First-principles data

- a shorted capacitor of polar (Pca21) Hf0.5Zr0.5O2 (001) between W(110) electrodes, 8 cation planes thick, ordered alloy, bcc W strained to fit the film, abrupt single-domain model, polarization counted from cubic fluorite, with 1/2 O added for each outermost cation at its top interface, polarized away from the top interface, at the interface that the polarization points toward: r2SCAN+rVV10 (remark: not checked against measurements) areal density of contacts from the film's Hf to the electrode's W 15.1 per nm², shortest length of contacts from the film's Hf to the electrode's W 2.85 Å, mean length of contacts from the film's Hf to the electrode's W 3.30 Å